Ba5O4 in I4/m, (100) surface by r²SCAN => surface energy per unit area 0.3 J/m2
ZrNi4As2 in P4_2/mnm, (210) surface, no spin by LDA => surface energy per unit area 2.0 J/m2
In2GaBAs4 in I-4, (102) surface by r²SCAN => surface energy per unit area 0.7 J/m2
LiCuSi2B12 in Pc, (10-1) surface by r²SCAN (remark: may be polar) => surface energy per unit area 2.4 J/m2
ordered Zr3Ge0.5Si0.5 in P-4, (310) surface by r²SCAN => surface energy per unit area 1.9 J/m2
Ti3GeN in Cmcm, (131) surface by r²SCAN => surface energy per unit area 2.1 J/m2
TaFeRuAl in F-43m, (210) surface, no spin by r²SCAN => surface energy per unit area 3.4 J/m2
Sc5Pd4Pt5ZnSn4 in R3m, (11-20) surface by r²SCAN => surface energy per unit area 1.2 J/m2
Ca2SnS4 in Pbam, (001) surface by r2SCAN+rVV10 => surface energy per unit area 0.7 J/m2
Li4MgZn2S5 in P-4m2, (100) surface by r²SCAN => surface energy per unit area 0.6 J/m2
TaWFeCoGeSi in P1, (110) surface, no spin by r²SCAN (remark: may be polar) => surface energy per unit area 3.0 J/m2
CaPbTe2 in I4_1/amd, (001) surface by r2SCAN+rVV10 => surface energy per unit area 0.4 J/m2
Bi3HfGeTa11O36 in P1, (20-1) surface by r²SCAN => surface energy per unit area 0.9 J/m2
Ti3SnO8 in P2, (11-1) surface by r²SCAN => surface energy per unit area 1.2 J/m2
Pt3Sn in P63/mmc, (10-10) surface by r²SCAN => surface energy per unit area 1.3 J/m2
Ca4GeTe2 in I-42d, (001) surface by r2SCAN+rVV10 => surface energy per unit area 0.7 J/m2
InGa3Sb3As in Pmn2_1, (110) surface by r²SCAN => surface energy per unit area 0.5 J/m2
Hf3Cu4Sn4 in Cm, (001) surface by r²SCAN => surface energy per unit area 1.3 J/m2
C15 HfW2 in Fd-3m, (311) surface by r²SCAN => surface energy per unit area 3.2 J/m2
Sc4Ta2N7 in I4/mmm, (112) surface by r2SCAN+rVV10 => surface energy per unit area 1.7 J/m2
niobium arsenide in P-6m2, (11-22) surface by r²SCAN => surface energy per unit area 2.0 J/m2
Zr2Fe3Ni in P6_3/mmc, (11-21) surface by r²SCAN => surface energy per unit area 2.4 J/m2
Fe2Co3Si in P-3m1, (10-13) surface by r²SCAN => surface energy per unit area 2.6 J/m2
Sc3Ge6SbTe12 in P-1, (101) surface by r2SCAN+rVV10 => surface energy per unit area 0.4 J/m2
ordered Co3Ge0.5Si0.5 in Pmmn, (011) surface by r²SCAN => surface energy per unit area 2.1 J/m2
SrRhGe3 in Cmmm, (131) surface by r²SCAN => surface energy per unit area 0.8 J/m2
VOs in Pm-3m, (110) surface by r²SCAN => surface energy per unit area 2.9 J/m2
Li2BiSbO6 in Pnn2, (011) surface by r²SCAN (remark: may be polar) => surface energy per unit area 1.1 J/m2
Ti7WRu6 in R-3, (01-12) surface by r²SCAN => surface energy per unit area 3.0 J/m2
Ti3CBi in Cmcm, (010) surface by r2SCAN+rVV10 => surface energy per unit area 1.3 J/m2
KCu2H3P2O8F2 in C2/m, (20-3) surface by r²SCAN (remark: may be polar) => surface energy per unit area 0.4 J/m2
CaMgCu2Al2 in Cmmm, (221) surface by PBEsol => surface energy per unit area 1.1 J/m2